Calculated properties

According to PBEsol ΔSCF on r2SCAN+rVV10 geometries, a Cl atom (bonded to Hf of the surface; accepting an H bond from O) of reacted GeCl4 (split into Cl3Ge (on Hf and O) and Cl (on Hf)) on hydroxylated monoclinic HfO2(-111), with 2.3 terminal OH and 2.3 bridging OH per nm² (coverage 0.76 per nm²) (remark: its lab check passed, but had no case like this; other products may be lower) has a core-level Cl 2p3/2 binding energy (from the vacuum level of the adsorbate-free surface, calibrated to one measured line) of 202.98 eV.
At the RPBE//rev-vdW-DF2 level, splitting of chemisorbed AlCl₃ into adsorbed AlCl₂ and a chlorine adatom on Al-terminated Ni₂Al₃(101̄1) shows an activation barrier from the adsorbed reactant of 0.45 eV and an energy of the transition state relative to the gas-phase reactant of -1.36 eV.
According to HSE06+D3(BJ), V_Mo near the a-HfO₂/1L-MoS₂ interface (3.0 Å into the monolayer MoS2 from interface 1, at a site bonded to 6 S) (remark: one site in one model; the carrier is trapped on other atoms nearby; this method missed its lab check) has an isotropic Mo-95 hyperfine coupling of the atom with the most spin (charge state +1) of 32.1 MHz.
According to PBEsol ΔSCF on r2SCAN+rVV10 geometries, an O atom (in CH4InO; bonded to H and In; accepting an H bond from O) of the adsorbed product of the step O-InMe2* + H2O → O-InMe(OH)* + CH4 (earlier: InMe3 binds at O-H and loses Me as CH4) on surface-hydroxylated bixbyite-structured In₂O₃(111) bearing 3.4 bridge-bonded OH per nm² (coverage 0.56 per nm²) (remark: not checked against measurements; the product may have lower forms) has a core-level O 1s binding-energy shift (relative to O bonded to 2 H in gaseous H2O) of -4.01 eV.
At the optB88-vdW//rev-vdW-DF2 level, HCOOH* → HCO* + OH* on CH₂CHCH₂-precovered Rh(111) (3.0 CH₂CHCH₂/nm²) (1.01 nm² cell) (remark: not checked against measurements) shows a reaction energy (each species adsorbed separately) of -0.10 eV.
According to r2SCAN-D4/SMD//B3LYP-D4, the reaction Si(CH₃)₂(NH₂)-NHSiH₃ + HF + HCl (aq, Si-N cleavage, SiCN cluster model) (3 further explicit waters, etchant at 1 mol/L, its parts already together, associative path) (remark: this method missed its lab check; the vibrations don't confirm a saddle) has a Gibbs energy of the third transition state relative to the separated reactants (Si-N breaks, 25 °C) of -52.1 kJ/mol.
According to r2SCAN+rVV10, the band of the umbrella of CH3 bonded to Mo and Si (mixed with the antisymmetric deformation of CH3 bonded to Mo and Si; 3 modes per cell) at the reacting site after the step SiHMe3 → SiMe3* + H* on pristine Mo(110) (1.1 nm² cell) (remark: the product may have lower forms) has a share of the named motion in the band of 57 %.
At the PBEsol ΔSCF on r2SCAN geometries level, a defect pair of a substitutional Ge impurity at the Zr site and a substitutional Ta impurity at the Zr site in monoclinic zirconium(IV) oxide (charge -1, atom: Ge with 3 O at 1.93 to 2.03 Å, part of the defect) (remark: such values missed their lab check) shows a core-level Ge 2p binding-energy shift (relative to Ge on Zr's site at charge 0) of -1.83 eV.
According to DFT-r2SCAN, an O atom (bonded to 3 In and 1 Ga; 3.39 Å from the defect) at an O vacancy holding one H (charge +1; as H on metal; the missing O was bonded to 1 In and 2 Ga; nearest metals In at 1.6 Å, Ga at 1.9 Å, Ga at 3.2 Å, In at 3.2 Å and Ga at 3.3 Å) in amorphous In-Ga mixed oxide with a molar In-to-Ga ratio of 2:1 (remark: not checked against measurements; a learned potential made the glass; includes a lasting rearrangement of the glass; without the cell's charged background, about 0.2 eV higher per unit of positive charge; with the core hole its sign may differ) has an initial-state O 1s binding-energy shift (relative to its element's mean in the defect-free film) of 0.05 eV and an initial-state O 1s binding-energy shift (relative to the same atom without the defect) of -0.32 eV.
According to r2SCAN ΔSCF on r2SCAN+rVV10 geometries, a surface Ru atom (bonded to 9 Ru, and to C of the adsorbate; level with the adsorbate-free surface's top heavy atom; one of 2 alike) beside intact adsorbed Mo(C6H6)2 on bare Ru(0001) surface (coverage 0.99 per nm²) (remark: its lab check passed, but had no case like this; partly dissociated, with a bond stretched by over 18%; at best metastable, as a reacted form is lower) has a core-level Ru 3d5/2 binding energy (from the Fermi level, calibrated to one measured line) of 279.68 eV, a core-level Ru 3d5/2 binding-energy shift (relative to the substrate's own line) of -0.32 eV, an initial-state part of the Ru 3d5/2 shift (relative to the substrate's own line) of -0.24 eV and a final-state (screening) part of the Ru 3d5/2 shift (relative to the substrate's own line) of -0.08 eV.
At the PBEsol on r2SCAN geometries level, vacancy-assisted Os migration in ruthenium monoaluminide [#221] (on Ru's site, paired with a vacancy of Ru, rich limits set by the pure elements or spontaneous vacancies, ignoring other compounds) (remark: the same calculation in r2SCAN missed its lab check; diffusion in real samples may be far faster) shows an activation energy of diffusion with equilibrium vacancies (Ru-rich) of 4.44 eV and an activation energy of diffusion with equilibrium vacancies (Al-rich) of 3.19 eV.
According to optB88-vdW on rev-vdW-DF2 geometries, an ordered monolayer of the thiol C11H24S (R-SH → RS* + H*, R = undecyl, H* on a surface anion) on clean AlN(101̄0) surface (2.59 molecules per nm², 2 per cell) (remark: this kind of calculation missed its lab check; such changes were mostly too negative) has a change in work function on coating (the step in the vacuum level, with no band bending) of -0.83 eV.
At the DFT-r2SCAN level, an O atom (bonded to 1 Ga and 3 Zn; 2.49 Å from the defect) at an O vacancy holding one H (charge -1; as H on metal; the missing O was bonded to 2 Ga and 2 Zn; nearest metals Ga at 1.1 Å, Ga at 1.7 Å, Zn at 2.3 Å, Zn at 2.4 Å and Zn at 3.5 Å) in amorphous Ga-Zn mixed oxide with a molar Ga-to-Zn ratio of 1:1 (remark: such values missed their lab check; a learned potential made the glass; metals trap two of the electrons) shows a quadrupole coupling C_Q of ¹⁷O of -3.01 MHz and a field-gradient asymmetry η of 0.39.
According to harmonic transition-state theory on rev-vdW-DF2, WF₆* + AlH₂* → WF₅* + AlH₂F* on W(110) (remark: this method missed its lab check on barriers; the path may rise further; only an estimate, as no saddle converged) has a log10 of the backward rate constant in s⁻¹ (300 °C, per site at unit coverages) of -21.1.
According to rev-vdW-DF2//r2SCAN+rVV10, the reaction C2H5* + H* → C2H6(g) (recombinative desorption) at two bonded surface atoms (In-C2H5 and As-H) on otherwise unpassivated InAs(110) surface (1.57 nm² cell) (remark: not checked against measurements) has a reaction energy (to the separated products) of -0.53 eV, a reaction energy (to the adsorbed products, before desorption) of -0.76 eV and a desorption energy of the gaseous product of 0.23 eV.
According to HSE06 on r2SCAN+rVV10 geometries, perovskite KTaO3 ((110) film at +2% biaxial strain, space group Cmm2) (remark: not checked against measurements) has a calculated band gap of 3.54 eV.
According to PBEsol ΔSCF on r2SCAN+rVV10 geometries, an N atom (in C9H17N2Zr; bonded to 2 C and Zr, and to Ti of the surface; one of 2 alike) of the adsorbed product of the step ZrCp(NMe2)3 → Zr(C5H5)(NMe2)2* + NMe2* on clean TiN(100) (coverage 0.86 per nm²) (remark: its lab check passed, but had no case like this; the program warned about the relaxation's electronic state; the product may have lower forms) has a core-level N 1s binding energy (from the Fermi level, calibrated to one measured line) of 399.07 eV and a core-level N 1s binding-energy shift (relative to the substrate's own line) of 1.63 eV.
According to binary-encounter-Bethe (BEB) theory on G0W0 levels//ωB97X-D3(BJ), gaseous YMe2(OH) (name: hydroxodimethylyttrium) (remark: not checked against measurements) has a total electron-impact ionization cross section at 10 eV of 0.475 Å², a total electron-impact ionization cross section at 12 eV of 1.31 Å², a total electron-impact ionization cross section at 15 eV of 3.34 Å², a total electron-impact ionization cross section at 20 eV of 6.61 Å², a total electron-impact ionization cross section at 30 eV of 10.8 Å² and a total electron-impact ionization cross section at 50 eV of 13.9 Å².
According to DFT-r2SCAN, a Zn atom (bonded to 4 O; 3.46 Å from the defect) at interstitial H (charge +1; as a hydroxyl; nearest metals Zn at 2.3 Å, Zn at 2.4 Å, Ga at 2.5 Å, Zn at 2.5 Å and Zn at 2.5 Å) in amorphous Ga-Zn mixed oxide with a molar Ga-to-Zn ratio of 1:2 (remark: not checked against measurements; a learned potential made the glass; without the cell's charged background, about 0.2 eV higher per unit of positive charge; with the core hole its sign may differ) has an initial-state Zn 1s binding-energy shift (relative to its element's mean in the defect-free film) of 0.42 eV and an initial-state Zn 1s binding-energy shift (relative to the same atom without the defect) of 0.12 eV.
At the G0W0@ωB97X-D3(BJ)//ωB97X-D3(BJ) level, gaseous PdMe2 (name: dimethylpalladium) (remark: not checked against measurements) shows a binding energy of occupied level 1 (counted from the highest, with levels of like energy grouped) of 8.1 eV, a binding energy of occupied level 2 (counted from the highest, with levels of like energy grouped) of 9.3 eV, a binding energy of occupied level 3 (counted from the highest, with levels of like energy grouped) of 9.6 eV, a binding energy of occupied level 4 (counted from the highest, with levels of like energy grouped) of 10.8 eV, a binding energy of occupied level 5 (counted from the highest, with levels of like energy grouped) of 11.4 eV and a binding energy of occupied level 6 (counted from the highest, with levels of like energy grouped) of 13.6 eV.
According to ωB97M-V//ωB97X-D3(BJ), the gas-phase ion-pair formation e⁻ + BMe2(NC4H8) → BMe(NC4H8)⁺ + CH3⁻ + e⁻ (ligand: pyrrolidino) (remark: not checked against measurements) has a thermochemical threshold energy at 0 K of 9.78 eV.
According to rev-vdW-DF2, an ordered monolayer of the aminosilane C10H16F9NSi (O-H* + R-SiMe2(NMe2) → O-SiMe2R* + HNMe2, R = 1H,1H,2H,2H-perfluorohexyl) on 4H-SiC(0001), with one OH on each top Si atom (3.05 molecules per nm², 1 per cell) (remark: this kind of calculation missed its lab check; on the hexagonally stacked one of this polytype's two terraces; such tilts were far too large) has a tilt of the tails from the surface normal of 17 degrees.
According to r2SCAN on r2SCAN+rVV10 geometries, a C atom (in CH3; bonded to 3 H, and to Si of the surface) of reacted AlMe2Cl (split into CH3AlBrCl (with Br from the slab, with no bond to the surface) and CH3 (on Si)) on (2×1)-reconstructed Si(100) surface with each dimer atom capped by one Br (coverage 0.85 per nm²) (remark: other products may be lower) has a Bader charge of C (ground state) of -0.69 e, a Bader charge of C (with the core hole, counting its charge) of -1.44 e and an adsorbate's gain of Bader electrons with the core hole (which overstates the charge transfer) of 0.31.
At the r2SCAN with HSE06 band edges level, a substitutional Rh impurity at the C site in silicon carbodiimide nitride [#41] (remark: less sure for a partly filled d or f shell; the host's gap may be too narrow) shows a transition level above valence band (+1/0) of 1.86 eV, a transition level below conduction band (+1/0) of 3.91 eV, a transition level above valence band (0/-1) of 2.81 eV, a transition level below conduction band (0/-1) of 2.96 eV, a transition level above valence band (-1/-2) of 3.90 eV and a transition level below conduction band (-1/-2) of 1.87 eV.